First-principles data

substitutional vanadium (V_Mo) in free-standing ML 2H-MoS2 at 4% tensile biaxial strain by rev-vdW-DF2 (remark: a lower bound, as the guest's own compounds aren't counted; not checked against measurements) => formation energy of the neutral defect, Mo-rich, relative to body-centred cubic V 0.05 eV, formation energy of the neutral defect, S-rich, relative to body-centred cubic V -2.49 eV
silanol-terminated SiO2 (α-cristobalite, (101) face) with 4.9 single ≡Si–OH sites per nm², surface O atom (bonded to H and Si, and to Hf of the adsorbate; level with the adsorbate-free surface's top heavy atom) beside the adsorbed product of the step O-HfCl3* + H2O → O-HfCl2(OH)* + HCl (earlier: HfCl4 binds at O-H and loses Cl as HCl), 0.61 nm⁻² coverage by PBEsol ΔSCF on r²SCAN+rVV10 geometries (remark: its lab check passed, but had no case like this; the product may have lower forms) => O 1s binding energy (referenced to the vacuum level of the adsorbate-free surface, calibrated to one measured line) 539.67 eV, O 1s BE shift from the substrate signal 1.73 eV
splitting of Co(PF3)3* into Co(PF3)2* + PF3* on the mixed aluminum/cobalt-terminated CoAl(110) surface by optB88-vdW//rev-vdW-DF2 (remark: this method puts whole depositions too far uphill) => reaction energy for separately adsorbed reactants and products -0.59 eV
Ru [P63/mmc], (10-10) surface, unreconstructed, terrace ending in a close pair of planes by LDA on rescaled PBEsol geometries (remark: not checked against measurements) => WF 5.14 eV; vs experimental value: Ru (hcp, P63/mmc): work function = 5.14 eV (single crystal, (10-10) face)
two-atom system of uncharged Fe and Hf in free space, state: lowest found, energy reference: free atoms by scalar-relativistic LDA (remark: not checked against measurements; lacks spin-orbit coupling, which matters here) => interatomic potential energy U(r) at r = 1 Å 113.6 eV, interatomic potential energy U(r) at r = 1.1 Å 63.62 eV, interatomic potential energy U(r) at r = 1.2 Å 33.89 eV, interatomic potential energy U(r) at r = 1.3 Å 16.12 eV, interatomic potential energy U(r) at r = 1.4 Å 5.696 eV, interatomic potential energy U(r) at r = 1.5 Å -0.204 eV
the (010) surface of polar orthorhombic (Pca21) HfO2, polar axis c, bare, lowest termination found by r²SCAN+rVV10 (remark: not checked against measurements) => surface energy 2.19 J/m²
gaseous Li(allyl)⁺, doublet, cation of: (allyl)lithium by ωB97X-D3(BJ) => Hirshfeld charge on Li 0.69 e, net charge on the allyl group from Hirshfeld population analysis 0.31 e, net Hirshfeld spin population at the Li site 0.06, Hirshfeld spin population on the allyl ligand 0.94
Ir at an W site in a-Ni55W45, averaged over sites by PBEsol on r²SCAN geometries (remark: not checked against measurements; a learned potential made the glass; only 1 site gave a value; sites were chosen for an easy hop of the host's atom) => vacancy binding energy, E_b, with a neighbouring W vacancy (positive if attractive) 0.03 eV, migration barrier into a neighboring W vacancy 0.73 eV